Computed values

| compound | space group | case | functional | remark | net magnetization [Bohr magnetons per atom] | experiment |
|---|---|---|---|---|---|---|
| La2NiAlO6 | R-3 | - | r²SCAN | - | 0.1 | - |
| monoclinic CoInNi$_4$ | Pm | - | PBEsol | - | 0.5 | - |
| hexagonal PtCoAl | P$\bar{6}$2m | - | r²SCAN | - | 0.5 | - |
| tetragonal YPt$_2$Ni | P4/mmm | - | MS2 | - | 0.1 | - |
| Co3CuAl2 | P3m1 | at 1.5 GPa | LDA | doubtful | 0.2 | - |
| cubic Sr$_2$FeZnO$_6$ | Fm$\bar{3}$m | - | SCAN | - | 0.4 | - |
| GdVO4 | I41/amd | - | PBEsol | - | 1.2 | - |
| orthorhombic Sc$_2$CrAuC | Cmmm | ↑↑ spin arrangement | HSE06 | - | 0.5 | - |
| tetragonal NpAsTe | P4/nmm | ε_[001] = +2%, uniaxial | BEEF-vdW | - | 1.2 | - |
| monoclinic PdNi$_6$ | C2/m | - | PBEsol | - | 0.6 | - |
| tetragonal FeF$_2$ | I4/mmm | - | TM | - | 0.0 | FeF2 (amorphous): saturation moment per atom = 1.3 μB (film, approximate; saturated at high field, below 21 K, magnetization) |
| tetragonal Fe$_3$B | I$\bar{4}$2m | biaxial ε$_∥$ = -1.5%, (001) plane | PBEsol | - | 1.3 | - |
| vacancy-ordered double perovskite Rb$_2$MoBr$_6$ | - | - | HSE06+SOC | - | 0.2 | - |
| monoclinic CrPTe$_3$ | C2/m | (001) in-plane biaxial strain of +2%, no out-of-plane cell relaxation | rev-vdW-DF2 | - | 0.5 | - |
| TiCo4Pt3 | I4/mmm | at 9 GPa | LAK | doubtful | 0.9 | - |
| tetragonal CoPt$_2$Ni$_5$ | I4/mmm | +1.5% strain along [001], no Poisson relaxation | r²SCAN | - | 0.8 | - |
| orthorhombic Ti$_6$Co$_5$Ir | Immm | +2% strain along [010], no Poisson relaxation | r²SCAN | - | 0.5 | - |
| trigonal RbZnCrF$_6$ | P312 | - | SCAN0 | - | 0.3 | - |
| CaFeTeO6 | P312 | spins up-up-down | B3PW91 | - | 0.1 | - |
| hexagonal VTe$_2$ | P$\bar{6}$m2 | keeping the MoTe$_2$ lattice | LDA | - | 0.3 | - |
| MnRe2O8 | P-3m1 | +1.5% biaxial strain in the (0001) plane, other dimensions held | PBEsol | not the ground state | 0.5 | - |
| monoclinic BaVI$_4$ | P2/m | - | r²SCAN+rVV10 | - | 0.5 | - |
| tetragonal U$_2$RuGa$_8$ | P4/mmm | ε_[001] = +2.4%, uniaxial | PBEsol | not the ground state; doubtful | 0.3 | - |
| orthorhombic Ag$_2$FeSnS$_4$ | Fmm2 | - | HSEsol | - | 0.0 | - |
| RbMgCrCl6 | P312 | spins alternating (10-10) planes | HSE06 | - | 0.0 | - |
| hexagonal VInO$_3$ | P6$_3$/mmc | - | r²SCAN | - | 0.4 | - |
| orthorhombic CoPd | Pmma | - | PBEsol+SOC | - | 1.1 | CoPd (phase not stated): saturation moment per atom = 1.16 μB |
| MnCo5Ga6 | Cmmm | on the lattice of MnCo5Al6 | PBEsol | - | 0.1 | - |
| rhombohedral CdMn$_3$Se$_2$Te$_2$ | R3m | 0.5 GPa | HISS | not the ground state | 1.9 | - |
| CrSiO3 | Pmma | with the lattice vectors of ZnSiO3 | vdW-DF-C09 | - | 0.8 | - |
| cubic perovskite TlNiF$_3$ | - | biaxial ε$_∥$ = +2%, (110) plane | LDA | - | 0.0 | unstrained TlNiF3 (6H, P63/mmc): saturation moment per atom = 0.084 μB (77 K) |
| rhombohedral Ru$_5$Al$_2$ | R$\bar{3}$m | - | LDA | - | 0.2 | - |